Simulation summary

β-MoGe2 (space group I4/mmm), Ag substituting for Ge, 1 in 18 by r2SCAN+SOC -> DOS near E_F (about ±0.4 eV) 0.356 states/eV per atom
Cs2AgPbCl6 (space group #225) by SevenNet-0 (machine-learned potential) -> Hill shear modulus 5.67 GPa, isotropic Young's modulus in the Voigt–Reuss–Hill (VRH) scheme 15.63 GPa, single-crystal elastic constant C11 28.72 GPa, single-crystal elastic constant C12 17.60 GPa, single-crystal elastic constant C44 5.75 GPa, VRH Poisson's ratio 0.378
MoSi3C4 (space group #8) by DFT-PBEsol -> θ_D from elastic constants 770.5 K
C49 TiSi2 by DFT-PBEsol -> DOS near E_F (about ±0.2 eV) 0.262 states/eV per atom
TiVGe (space group #139) by DFT-PBEsol -> calculated band gap 0.00 eV
Sr2Pd3AlSi4 (space group #115), neutral antisite Si on the Pd sublattice (5-fold site), 30-atom supercell, referenced to the pure elements by optB88-vdW (remark: doubtful: it includes the strain energy of another functional's geometry) -> E_f 0.97 eV
CsRb3Br4F4 (space group #38) by DFT-r2SCAN -> m_e* 1.36 mₑ
Ta2VO6 (space group #12) by CHGNet 0.3.0 (machine-learned potential) -> bulk modulus B 88 GPa
Sn2GeS2Se4 (space group #12) by PET-OMat-S+D3(BJ) (machine-learned potential) -> Hill shear modulus 18.76 GPa, isotropic Young's modulus in the Voigt–Reuss–Hill (VRH) scheme 48.15 GPa, VRH Poisson's ratio 0.283
AgInSe2 (space group Pna21), (010) surface, 17.1 Å film by optB86b-vdW -> E_vac − E_CBM 4.97 eV
La4Cu3Bi8 (space group #115), neutral Cu vacancy (site 2 of 3), calculated in a cell of 30 atoms by r2SCAN+SOC -> DOS near E_F (about ±0.4 eV) 0.377 states/eV per atom
InAl3P3Sb (space group #160), (11-20) surface plane, film thickness 6.1 Å by optPBE-vdW -> ionization potential 5.30 eV